RPBE ΔSCF on r²SCAN+rVV10 geometries run on bare Ta(110), surface Ta atom (bonded to H and 10 Ta, and to C of the adsorbate; level with the adsorbate-free surface's top heavy atom; one of 2 alike) beside intact adsorbed aniline, coverage 0.81 per nm² (remark: its lab check passed, but had no case like this) finished: core-level Ta 4f7/2 binding energy (from the Fermi level, calibrated to one measured line) = 21.98 eV, core-level Ta 4f7/2 binding-energy shift (relative to the substrate's own line) = 0.41 eV
RPBE ΔSCF on r²SCAN+rVV10 geometries run on bare θ-TaN(0001), ending in Ta, surface Ta atom (bonded to 3 N, and to O of the adsorbate; level with the adsorbate-free surface's top heavy atom) beside reacted MeOH (split into CH3O (on Ta) and H (on Ta)), adsorption density 1.12 nm⁻² (remark: its lab check passed, but had no case like this; the surface is metastable, as it has a lower form; its calibration, in a metal, may not carry over; other products may be lower) finished: core-level Ta 4f7/2 binding energy (from the Fermi level, calibrated to one measured line) = 22.85 eV